Computed values

Within RPBE at r2SCAN's lattice, interstitial H in wurtzite BeO (P63mc) (charge -1, C3v symmetry) is found to have a mean separation of the defect's hydrogen atom from 3 neighbouring beryllium atoms of 1.435 Å.